Calculated properties

When LiZnP in P4/nmm, no. 129 is calculated with r2SCAN meta-GGA, the volumetric mass density is 3.57 g/cm³, the E<sub>hull</sub> (compound itself excluded from the hull) is 98 meV per atom and the cohesive energy (E<sub>coh</sub>) is 2.70 eV per atom.
We ran r2SCAN meta-GGA on Sc5Pt9Si7 in P-6 and found that its volumetric mass density is 10.80 g/cm³, its E<sub>hull</sub> (compound itself excluded from the hull) is -24 meV per atom, its cohesive energy (E<sub>coh</sub>) is 6.14 eV per atom and its total density of states (TDOS) at E<sub>F</sub> is 0.16 per eV per atom.
When Zn3BeTe4 in P-43m is calculated with r2SCAN+rVV10, the volumetric mass density is 5.58 g/cm³, the E<sub>hull</sub> (compound itself excluded from the hull) is 12 meV per atom and the cohesive energy (E<sub>coh</sub>) is 2.87 eV per atom.
We ran r2SCAN meta-GGA on WRh<sub>3</sub> in P6<sub>3</sub>/mmc, no. 194 and found that its volumetric mass density is 14.56 g/cm³, its E<sub>hull</sub> (compound itself excluded from the hull) is -47 meV per atom, its cohesive energy (E<sub>coh</sub>) is 6.35 eV per atom and its total density of states (TDOS) at E<sub>F</sub> is 0.77 per eV per atom.